First-principles data

crystal & symmetry & method & remark & energy of mixing from Sc5Al3N8 and Sc5In3N8 in the Cmm2 structure [meV/atom] \\
\hline
Al2 In1 N8 Sc5 & Cmm2 & AM05 & doubtful: it includes the strain energy of another functional's geometry & 30.87 \\